First-principles data

SrZnTi2O6 (strontium zinc titanium oxide) [C2/c, no. 15] by r2SCAN shifted to the HSE06 gap => absorption threshold for vertical transitions at α = 1 μm⁻¹ 5.07 eV, computed offset of the absorption onset above the band gap 0.04 eV, absorption threshold for vertical transitions at α = 10 μm⁻¹ 5.47 eV, optical absorption coefficient for vertical transitions at a wavelength of 589 nm 0.00 per μm, ideal solar cell efficiency η (thickness L = 0.5 μm, direct absorption) 0.0 %
Sr4Bi3F17 (strontium bismuth fluoride) [P1, no. 1] by r2SCAN shifted to the HSE06 gap => absorption threshold for vertical transitions at α = 1 μm⁻¹ 6.43 eV, computed offset of the absorption onset above the band gap 0.04 eV, absorption threshold for vertical transitions at α = 10 μm⁻¹ 6.71 eV, optical absorption coefficient for vertical transitions at a wavelength of 589 nm 0.00 per μm, ideal solar cell efficiency η (thickness L = 0.5 μm, direct absorption) 0.0 %